DFT results

According to TASK, Mn4PdPt [Amm2] has a density of states within about 0.2 eV of the Fermi level of 0.349 states/eV per atom, a spin polarisation near the Fermi level of -27.10 % and a largest spin moment on one atom of 3.763 μB.
At the DFT-PBEsol level, Ti2FeIr2CoAl2 [P-4m2] shows a volume of 13.1 Å³ per atom.
According to MACE-MPA-0+D3(BJ) (machine-learned potential), LiSeO4 [P-1] has a shear modulus (Hill average) of 20.99 GPa, a Young's modulus (Hill average) of 53.71 GPa, a Poisson's ratio (Hill average) of 0.279, a longitudinal speed of sound in a polycrystal of 4.581 km/s, a transverse speed of sound in a polycrystal of 2.535 km/s and an elastic Debye temperature of 360.4 K.
At the DFT-HSE06 level, Ti2Nb2IrCu [P4/mmm] shows a density of states within about 0.2 eV of the Fermi level of 0.609 states/eV per atom.
At the r2SCAN-L level, Sc4RhNi2Zn [R-3m] (remark: doubtful: it includes the strain energy of another functional's geometry) shows a formation energy of -0.58 eV per atom.
At the PET-MAD-S 1.6 (machine-learned potential) level, Sr3MoSe6 [P2_1/c] shows a shear modulus (Hill average) of 15.35 GPa, a Young's modulus (Hill average) of 40.91 GPa, a Poisson's ratio (Hill average) of 0.333, a longitudinal speed of sound in a polycrystal of 3.542 km/s, a transverse speed of sound in a polycrystal of 1.772 km/s and an elastic Debye temperature of 194.2 K.
At the DFT-PBEsol level, Na2LiWO3Br3 [R3] shows a volume of 19.0 Å³ per atom.
According to DFT-PBEsol, UPtIn [P-62m] ((10-10) in-plane biaxial strain of +1.5%) has a calculated band gap of 0.00 eV.
According to DFT-r2SCAN, Pb2Ga2O5 [Immm] (remark: doubtful) has a hole mass (harmonic mean over directions) of 1.977 m_e.
At the DFT-HSE06 level, TlRbK2Cl4 [P2/m] shows an onset of strong absorption (10 per μm) of 5.551 eV, a reflectance at 589 nm of 6.099 %, a refractive index at 589 nm of 1.656, an extinction coefficient at 589 nm of 0.000, a refractive index at 193 nm of 2.078 and an extinction coefficient at 193 nm of 0.517.
At the DFT-r2SCAN level, LaAlWO6 [P312] shows a formation energy of -3.11 eV per atom.
According to EAM (force field), Ti4AgAl5 [P4/mmm] (+2.4% uniaxial strain parallel to [001]) has a volume of 17.5 Å³ per atom.